Simulation summary

| crystal | space group | functional | remark | formation energy [eV per atom] |
|---|---|---|---|---|
| LiP3O8 | C2/m, no. 12 | SCAN | doubtful: it includes the strain energy of another functional's geometry | -2.29 |